First-principles data

formula & space group & system & functional & remark & γ$_{surf}$ [J/m²] \\
\hline
holmium dodecaboride(001) surface & Fm$\bar{3}$m, #225 & 7.4 Å thick layer & r2SCAN & - & 3.96 \\
Mn3Ga2Al2 & C2/m & (100) surface, 12.1 Å film & LDA & doubtful: it includes the strain energy of another functional's geometry & 1.92 \\
Mg$_{3}$Y$_{3}$Au$_{2}$Cu intermetallic & P$\bar{6}$2m, #189 & (10$\bar{1}$0) slab, 19.6 Å thick layer & PET-OMAD-S (machine-learned potential) & - & 1.17 \\
tantalum dioxide(010) surface & P2$_{1}$/c, #14 & 7.2 Å thick layer & PBEsol & - & 1.22 \\